First-principles data

Q: What does OFR2 give for half-Heusler TiIrAs [F-43m]?
A: The hole eff. mass (directional harmonic avg.) is 0.404 m_0.

Q: What does GGA-PBEsol give for Au1 Na1 Pb1 Te2 [P2/c]?
A: The orientationally averaged electronic relative permittivity εr,∞ is 11.89 and the orientationally averaged refractive index in the long-wavelength limit is 3.448.